DFT results

We ran r2SCAN on the (100) surface of costibite CoSbS (Pmn21) (3.6 Å film) (remark: doubtful: it includes the strain energy of another functional's geometry) and found that its surface energy γ is 0.85 J m⁻².
We ran PET-OMAD-S (machine-learned potential) on the PdTeSe(11-20) surface (P3m1) (7.8 Å film) and found that its surface energy γ is 0.82 J m⁻².
When the (11-20) surface plane of YAlO3 (yttrium orthoaluminate) (R-3c) (10.5 Å film) is calculated with PET-OMAD-S (machine-learned potential), the surface energy γ is 1.38 J m⁻².
When the Mn2AlAs(100) surface (P2_1) (9.4 Å film) is calculated with CHGNet 0.3.0 (machine-learned potential), the surface energy γ is 0.83 J m⁻².
When the Ir3Rh(100) surface (I4/mmm) (5.7 Å film) is calculated with LDA (remark: doubtful: it includes the strain energy of another functional's geometry), the surface energy γ is 3.38 J m⁻².
We ran PBEsol on the (100) surface of TaNbN2 (Imm2) (7.2 Å film) and found that its surface energy γ is 3.61 J m⁻².
We ran BLYP on the cubic indium(III) nitride(110) surface (14.1 Å film) and found that its surface energy γ is 1.09 J m⁻².
When the Co2InSb(100) surface (C2/m) (12.1 Å film) is calculated with PBEsol, the surface energy γ is 1.42 J m⁻².
When the TaNbSb2(100) surface (Imm2) (7.3 Å film) is calculated with MACE-MPA-0 (machine-learned potential), the surface energy γ is 1.37 J m⁻².
When the (100) surface of Ag2PdSn (Pmn21) (9.4 Å film) is calculated with PET-MAD-S 1.6 (machine-learned potential), the surface energy γ is 0.86 J m⁻².
We ran r2SCAN on the PaPt3(0001) surface (P6_3/mmc) (5.0 Å film) and found that its surface energy γ is 1.42 J m⁻².
When the TiNiSi(100) surface (P4/nmm) (9.0 Å film) is calculated with MACE-MPA-0 (machine-learned potential), the surface energy γ is 2.35 J m⁻².
We ran PBE+D3(BJ) on the potassium nitrate-IV(010) surface (5.3 Å film) (remark: doubtful: it includes the strain energy of another functional's geometry) and found that its surface energy γ is 0.34 J m⁻².
When the rock-salt lutetium mononitride(001) surface (11.9 Å film) is calculated with PBE, the surface energy γ is 1.18 J m⁻².
When the (001) surface plane of ZnSnO3 (zinc metastannate) (C2/m) (11.8 Å film) is calculated with PBE+U (remark: doubtful: it includes the strain energy of another functional's geometry), the surface energy γ is 0.66 J m⁻².
When the hcp copper(0001) surface (8.4 Å film) is calculated with PET-OMat-S (machine-learned potential), the surface energy γ is 1.41 J m⁻². In the lab, Cu (Fm-3m) shows a mean surface energy of 1.67 J/m² (near melting point).
We ran PET-MAD-S 1.6 (machine-learned potential) on the hexagonal cadmium(II) sulfide(10-10) surface (7.3 Å film) and found that its surface energy γ is 0.40 J m⁻².
When the NbNiAl2(100) surface (I-4m2) (3.8 Å film) is calculated with PBE, the surface energy γ is 1.72 J m⁻².
When the Sr2HfTiO6(100) surface (I4/m) (8.4 Å film) is calculated with PBE (remark: doubtful: it includes the strain energy of another functional's geometry), the surface energy γ is 1.11 J m⁻².
When the beta-silicon nitride(0001) surface (5.8 Å film) is calculated with PBE (remark: doubtful: it includes the strain energy of another functional's geometry), the surface energy γ is 2.60 J m⁻². Experimentally, Si3N4 (phase not stated) has a mean surface energy of 1.8 J/m² (clean powder).
We ran PBE on the (001) surface of RuIr (Pmmn) (9.5 Å film) and found that its surface energy γ is 3.50 J m⁻².
We ran PBEsol on the (10-10) surface plane of K3P (potassium phosphide) (P6_3/mmc) (9.9 Å film) (remark: doubtful: it includes the strain energy of another functional's geometry) and found that its surface energy γ is 0.41 J m⁻².
When the CaZnF4(001) surface (I4_1/a) (11.0 Å film) is calculated with r2SCAN, the surface energy γ is 0.61 J m⁻².
We ran MS2 on the (110) surface of ZrSnSe4 (Imma) (5.4 Å film) (remark: doubtful: it includes the strain energy of another functional's geometry) and found that its surface energy γ is 0.29 J m⁻².
We ran PBEsol on the GaAl4As5(100) surface (Imm2) (6.0 Å film) and found that its surface energy γ is 0.84 J m⁻².
When the RuNiAl3(110) surface (I4mm) (4.4 Å film) is calculated with PET-OMat-S (machine-learned potential), the surface energy γ is 1.66 J m⁻².
We ran PBE on the CoCuAl2(010) surface (Cmmm) (14.0 Å film) (remark: doubtful: it includes the strain energy of another functional's geometry) and found that its surface energy γ is 1.85 J m⁻².
When the (110) surface of stishovite (SiO2) (P42/mnm) (8.9 Å film) is calculated with PET-OMat-S+D3(BJ) (machine-learned potential), the surface energy γ is 1.68 J m⁻². As measured, SiO2 (amorphous) has a mean surface energy of 0.26 J/m² (siloxane (Si-O-Si) surface).
We ran MACE-MPA-0 (machine-learned potential) on the rock-salt strontium telluride(110) surface (4.8 Å film) and found that its surface energy γ is 0.47 J m⁻².
We ran MACE-MPA-0 (machine-learned potential) on the NbRu2Al(110) surface (P4/mmm) (8.8 Å film) and found that its surface energy γ is 2.12 J m⁻².
When the (10-10) surface plane of MnSe (manganese(II) selenide) (P6_3/mmc) (9.8 Å film) is calculated with PBEsol (remark: not the ground state), the surface energy γ is 0.61 J m⁻².
We ran r2SCAN on the ErTlSeTe(11-20) surface (R3m) (4.3 Å film) (remark: doubtful: it includes the strain energy of another functional's geometry) and found that its surface energy γ is 0.39 J m⁻².